Computed values

With r²SCAN, we obtain for Sc2Co2Ga3 in C2/m an elastic stiffness constant C44 of 98.3 GPa, an elastic stiffness constant C55 of 67.5 GPa, an elastic stiffness constant C66 of 41.4 GPa, an elastic stiffness constant C15 of 3.4 GPa, an elastic stiffness constant C25 of -2.2 GPa and an elastic stiffness constant C35 of 27.4 GPa.
With r²SCAN, we obtain for Pt6Ca2Ge3 in P-62m a Ca 3d contribution to N(E_F) in states per eV per Ca atom of 0.21, a Pt 5d contribution to N(E_F) in states per eV per Pt atom of 0.35, a Ge 4s contribution to N(E_F) in states per eV per Ge atom of 0.047 and a Ge 4p contribution to N(E_F) in states per eV per Ge atom of 0.37.